First-principles data

Cd₂AsI (space group P3m1, no. 156); PW91; formation energy per atom -0.29 eV per atom